First-principles data

Q: What does OFR2 give for Co2CuAl4 (I4/mmm, #139)?
A: The computed band gap is 0.00 eV.

Q: What does rev-vdW-DF2 give for POI3 (Pmn21)?
A: The volume is 36.5 Å3/atom.

Task: estimate the MACE-MPA-0 (machine-learned potential) result for Cr8Co (I4/mmm, #139) (under biaxial strain of +3% in the (001) plane).
Answer: strain-induced change in total energy 25.19 meV/atom and average in-plane stress (tensile positive) 11.24 GPa

Q: What does r²SCAN give for HfNbCSn (P-3m1)?
A: The unit-cell parameter a is 3.300 Å, the unit-cell edge length c is 14.05 Å, the mass per unit volume is 10.08 g/cm³ and the nearest-neighbor distance averaged over all atoms is 2.423 Å.